DFT results

formula, space group, system, theory, remark, result
tetragonal diplatinum silicide, I4/mmm, "free-standing [001] nanowire (d = 0.45 nm), 6 atoms per repeat, as Pt4Si2, 300 K, current along the wire", DFT-r2SCAN, "not checked against measurements; partly reconstructed from the ideal cut; gapped, so only thermal carriers conduct and the value is very unsure", ballistic conductance 0.493 G₀; ballistic conductance per cross-sectional area 0.245 ×10¹⁵ S/m²; ratio to the bulk's ballistic conductance per area 0.247; ratio to the bulk's conductivity (at the same constant relaxation time) 0.0713
cubic tantalum mononitride, Fm-3m, "free-standing [110] nanowire (d = 0.59 nm), 8 atoms per repeat, as Ta4N4, 300 K, current along the wire", DFT-r2SCAN, "not checked against measurements; magnetic here, unlike the bulk, perhaps spuriously", ballistic conductance (Fermi level shifted by -0.2 eV) 2.44 G₀; ballistic conductance (Fermi level shifted by -0.1 eV) 2.01 G₀; ballistic conductance (Fermi level shifted by +0.1 eV) 2.00 G₀; ballistic conductance (Fermi level shifted by +0.2 eV) 2.00 G₀
PtAl2, Fm-3m, "free-standing 0.46 nm diameter [110] nanowire, 4 atoms per repeat, as Al3Pt, 300 K, current along the wire", PBEsol on rescaled r²SCAN geometries, not checked against measurements, ballistic conductance (Fermi level shifted by -0.2 eV) 2.09 G₀; ballistic conductance (Fermi level shifted by -0.1 eV) 3.63 G₀; ballistic conductance (Fermi level shifted by +0.1 eV) 3.72 G₀; ballistic conductance (Fermi level shifted by +0.2 eV) 2.59 G₀
HfN, Fm-3m, "free-standing 0.44 nm diameter [100] nanowire, 6 atoms per repeat, as Hf3N3, 300 K, current along the wire", RPBE on rescaled r²SCAN geometries, "not checked against measurements; run without spin, though it may be magnetic", ballistic conductance (Fermi level shifted by -0.2 eV) 1.00 G₀; ballistic conductance (Fermi level shifted by -0.1 eV) 1.01 G₀; ballistic conductance (Fermi level shifted by +0.1 eV) 1.97 G₀; ballistic conductance (Fermi level shifted by +0.2 eV) 1.99 G₀
cubic cobalt, Fm-3m, "free-standing [111] nanowire (d = 0.47 nm), 10 atoms per repeat, 300 K, current along the wire", DFT-PBEsol, not checked against measurements; partly reconstructed from the ideal cut; a lower magnetic state may have been missed, ballistic conductance 2.66 G₀; ballistic conductance per cross-sectional area 1.19 ×10¹⁵ S/m²; ratio to the bulk's ballistic conductance per area 0.728; ratio to the bulk's conductivity (at the same constant relaxation time) 0.950; share of the ballistic conductance in the majority spin channel 56 %
cubic purple gold, Fm-3m, "free-standing [110] nanowire (d = 0.77 nm), 11 atoms per repeat, as Al7Au4, 300 K, current along the wire", PBEsol on rescaled r²SCAN geometries, not checked against measurements, ballistic conductance (Fermi level shifted by -0.2 eV) 4.28 G₀; ballistic conductance (Fermi level shifted by -0.1 eV) 4.68 G₀; ballistic conductance (Fermi level shifted by +0.1 eV) 4.86 G₀; ballistic conductance (Fermi level shifted by +0.2 eV) 6.41 G₀
Al3Hf, I4/mmm, "free-standing 1.28 nm diameter [110] nanowire, D022 structure, 42 atoms per repeat, as Al31Hf11, 300 K, current along the wire", PBEsol + non-self-consistent spin-orbit coupling on rescaled r²SCAN geometries, not checked against measurements, ballistic conductance 5.58 G₀; ballistic conductance per cross-sectional area 0.337 ×10¹⁵ S/m²; ratio to the bulk's ballistic conductance per area 0.738; ratio to the bulk's conductivity (at the same constant relaxation time) 0.289
TiN, Fm-3m, "free-standing 1.58 nm diameter [110] nanowire, 62 atoms per repeat, as Ti31N31, 300 K, current along the wire", PBEsol on rescaled r²SCAN geometries, not checked against measurements, ballistic conductance 9.72 G₀; ballistic conductance per cross-sectional area 0.388 ×10¹⁵ S/m²; ratio to the bulk's ballistic conductance per area 0.306; ratio to the bulk's conductivity (at the same constant relaxation time) 0.136; share of the ballistic conductance in the majority spin channel 49 %
cubic nickel monoaluminide, Pm-3m, "free-standing [111] nanowire (d = 1.92 nm), 122 atoms per repeat, as Al61Ni61, 300 K, current along the wire", DFT-r2SCAN, not checked against measurements, ballistic conductance 29.2 G₀; ballistic conductance per cross-sectional area 0.784 ×10¹⁵ S/m²; ratio to the bulk's ballistic conductance per area 0.725; ratio to the bulk's conductivity (at the same constant relaxation time) 0.457
cubic OsAl, Pm-3m, "free-standing [100] nanowire (d = 0.48 nm), 4 atoms per repeat, as Al2Os2, 300 K, current along the wire", RPBE on rescaled r²SCAN geometries, not checked against measurements, ballistic conductance 4.09 G₀; ballistic conductance per cross-sectional area 1.72 ×10¹⁵ S/m²; ratio to the bulk's ballistic conductance per area 1.40; ratio to the bulk's conductivity (at the same constant relaxation time) 1.06
tetragonal Os2Al3, I4/mmm, "free-standing [100] nanowire (d = 1.5 nm), 40 atoms per repeat, as Al24Os16, 300 K, current along the wire", DFT-r2SCAN, "not checked against measurements; magnetic here, unlike the bulk, perhaps spuriously; functionals differ widely on its moments; its moments gain little, and may vanish with more k-points", ballistic conductance (Fermi level shifted by -0.2 eV) 14.9 G₀; ballistic conductance (Fermi level shifted by -0.1 eV) 14.5 G₀; ballistic conductance (Fermi level shifted by +0.1 eV) 11.8 G₀; ballistic conductance (Fermi level shifted by +0.2 eV) 12.4 G₀
cubic nickel, Fm-3m, "free-standing [110] nanowire (d = 0.46 nm), 4 atoms per repeat, 300 K, current along the wire", RPBE on rescaled PBEsol geometries, not checked against measurements, ballistic conductance (Fermi level shifted by -0.2 eV) 4.11 G₀; ballistic conductance (Fermi level shifted by -0.1 eV) 3.92 G₀; ballistic conductance (Fermi level shifted by +0.1 eV) 3.98 G₀; ballistic conductance (Fermi level shifted by +0.2 eV) 5.35 G₀
hexagonal niobium disilicide, P6_222, "free-standing [2-1-10] nanowire (d = 0.59 nm), 9 atoms per repeat, as Nb3Si6, 300 K, current along the wire", PBEsol + non-self-consistent spin-orbit coupling on rescaled r²SCAN geometries, not checked against measurements; partly reconstructed from the ideal cut; functionals differ widely on its moments, ballistic conductance 2.93 G₀; ballistic conductance per cross-sectional area 0.835 ×10¹⁵ S/m²; ratio to the bulk's ballistic conductance per area 2.32; ratio to the bulk's conductivity (at the same constant relaxation time) 2.02
hexagonal tantalum disilicide, P6_222, "free-standing [10-10] nanowire (d = 0.45 nm), 9 atoms per repeat, as Ta3Si6, 300 K, current along the wire", DFT-r2SCAN, not checked against measurements; partly reconstructed from the ideal cut, ballistic conductance (Fermi level shifted by -0.2 eV) 1.98 G₀; ballistic conductance (Fermi level shifted by -0.1 eV) 2.00 G₀; ballistic conductance (Fermi level shifted by +0.1 eV) 1.56 G₀; ballistic conductance (Fermi level shifted by +0.2 eV) 1.21 G₀
tetragonal niobium phosphide, I4_1md, "free-standing [110] nanowire (d = 1.58 nm), 58 atoms per repeat, as Nb29P29, 300 K, current along the wire", DFT-r2SCAN, "not checked against measurements; partly reconstructed from the ideal cut; magnetic here, unlike the bulk, perhaps spuriously; functionals differ widely on its moments", ballistic conductance (Fermi level shifted by -0.2 eV) 5.17 G₀; ballistic conductance (Fermi level shifted by -0.1 eV) 5.24 G₀; ballistic conductance (Fermi level shifted by +0.1 eV) 3.26 G₀; ballistic conductance (Fermi level shifted by +0.2 eV) 4.09 G₀
orthorhombic iridium monosilicide, Pnma, "free-standing [010] nanowire (d = 1.05 nm), 20 atoms per repeat, as Ir10Si10, 300 K, current along the wire", PBEsol + non-self-consistent spin-orbit coupling on rescaled r²SCAN geometries, "not checked against measurements; functionals differ widely on its moments; its moments gain little, and may vanish with more k-points", ballistic conductance (Fermi level shifted by -0.2 eV) 4.66 G₀; ballistic conductance (Fermi level shifted by -0.1 eV) 4.60 G₀; ballistic conductance (Fermi level shifted by +0.1 eV) 5.68 G₀; ballistic conductance (Fermi level shifted by +0.2 eV) 6.79 G₀
Ta2Si, I4/mcm, "free-standing 0.83 nm diameter [100] nanowire, 21 atoms per repeat, as Ta14Si7, 300 K, current along the wire", RPBE on rescaled r²SCAN geometries, not checked against measurements; functionals differ widely on its moments, ballistic conductance 1.95 G₀; ballistic conductance per cross-sectional area 0.272 ×10¹⁵ S/m²; ratio to the bulk's ballistic conductance per area 0.678; ratio to the bulk's conductivity (at the same constant relaxation time) 0.481
TiSi2, Cmcm, "free-standing 0.45 nm diameter [100] nanowire, 4 atoms per repeat, as TiSi3, 300 K, current along the wire", PBEsol on rescaled r²SCAN geometries, not checked against measurements; partly reconstructed from the ideal cut, ballistic conductance (Fermi level shifted by -0.2 eV) 1.55 G₀; ballistic conductance (Fermi level shifted by -0.1 eV) 1.27 G₀; ballistic conductance (Fermi level shifted by +0.1 eV) 2.42 G₀; ballistic conductance (Fermi level shifted by +0.2 eV) 2.47 G₀
hexagonal titanium, P6_3/mmc, "free-standing [10-10] nanowire (d = 0.59 nm), 8 atoms per repeat, 300 K, current along the wire", DFT-r2SCAN, "not checked against measurements; partly reconstructed from the ideal cut; magnetic here, unlike the bulk, perhaps spuriously; a lower magnetic state may have been missed", ballistic conductance 0.996 G₀; ballistic conductance per cross-sectional area 0.283 ×10¹⁵ S/m²; ratio to the bulk's ballistic conductance per area 0.477; ratio to the bulk's conductivity (at the same constant relaxation time) 0.304; share of the ballistic conductance in the majority spin channel 50 %
Ru2Si, Pnma, "free-standing 0.87 nm diameter [100] nanowire, 24 atoms per repeat, as Ru16Si8, 300 K, current along the wire", DFT-r2SCAN, not checked against measurements; partly reconstructed from the ideal cut, ballistic conductance 2.32 G₀; ballistic conductance per cross-sectional area 0.303 ×10¹⁵ S/m²; ratio to the bulk's ballistic conductance per area 0.605; ratio to the bulk's conductivity (at the same constant relaxation time) 0.679
hexagonal tungsten carbide, P-6m2, "free-standing [10-10] nanowire (d = 1.49 nm), 84 atoms per repeat, as W42C42, 300 K, current along the wire", RPBE on rescaled r²SCAN geometries, not checked against measurements; functionals differ widely on its moments; the k-mesh may miscount a channel, ballistic conductance 4.25 G₀; ballistic conductance per cross-sectional area 0.187 ×10¹⁵ S/m²; ratio to the bulk's ballistic conductance per area 0.680; ratio to the bulk's conductivity (at the same constant relaxation time) 0.192; share of the ballistic conductance in the majority spin channel 49 %
Nb, Im-3m, "free-standing 2.05 nm diameter [100] nanowire, 60 atoms per repeat, 300 K, current along the wire", RPBE on rescaled r²SCAN geometries, not checked against measurements; the k-mesh may miscount a channel, ballistic conductance (Fermi level shifted by -0.2 eV) 60.5 G₀; ballistic conductance (Fermi level shifted by -0.1 eV) 55.6 G₀; ballistic conductance (Fermi level shifted by +0.1 eV) 47.7 G₀; ballistic conductance (Fermi level shifted by +0.2 eV) 50.9 G₀
Pd2Al3, P-3m1, "free-standing 0.44 nm diameter [10-10] nanowire, 7 atoms per repeat, as Al4Pd3, 300 K, current along the wire", RPBE on rescaled r²SCAN geometries, "not checked against measurements; partly reconstructed from the ideal cut; run without spin, though it may be magnetic", ballistic conductance (Fermi level shifted by -0.2 eV) 1.00 G₀; ballistic conductance (Fermi level shifted by -0.1 eV) 1.03 G₀; ballistic conductance (Fermi level shifted by +0.1 eV) 1.72 G₀; ballistic conductance (Fermi level shifted by +0.2 eV) 1.09 G₀
cubic ruthenium aluminide, Pm-3m, "free-standing [110] nanowire (d = 1.83 nm), 84 atoms per repeat, as Al42Ru42, 300 K, current along the wire", PBEsol on rescaled r²SCAN geometries, not checked against measurements; functionals differ widely on its moments; the k-mesh may miscount a channel, ballistic conductance 16.2 G₀; ballistic conductance per cross-sectional area 0.476 ×10¹⁵ S/m²; ratio to the bulk's ballistic conductance per area 0.347; ratio to the bulk's conductivity (at the same constant relaxation time) 0.112; share of the ballistic conductance in the better-conducting spin channel 50 %